* ordered Ge$_{0.5}$Si$_{2.5}$N$_4$ [No. 6], uniaxial strain ∥ [010]: +3%, transverse dimensions constant: PET-OMAD-S (machine-learned potential) E$_{strain}$ 13.62 meV/atom, σ$_{uniaxial}$ (tensile > 0) 13.27 GPa
* Mo4S6TeSe, sheet, +3% biaxial strain in its plane: GFN1-xTB (tight binding) E$_{strain}$ 16.17 meV/atom, avg. in-plane σ$_{2D}$ (tension > 0) 2.622 N/m